DFT results

Calculations on V4Ge2C (Pbam) with r²SCAN yield a g(E_F) of 0.59 per eV per atom.
Calculations on NiPd5Pt6 (Immm) with r²SCAN yield a g(E_F) of 1.27 per eV per atom.
Calculations on Y3PdCu2Al3 (P-62m) with r²SCAN yield a g(E_F) of 0.76 per eV per atom.
Calculations on HfNi12Al3 (P4/mmm) with r²SCAN yield a g(E_F) of 0.55 per eV per atom.